Computed values

Ni3Sb4 (C2/m) (at 5 GPa) was studied in r2SCAN, where its longest distance from Sb to its first shell of neighbours equals 2.854 Å and its change in volume equals -4.379 %.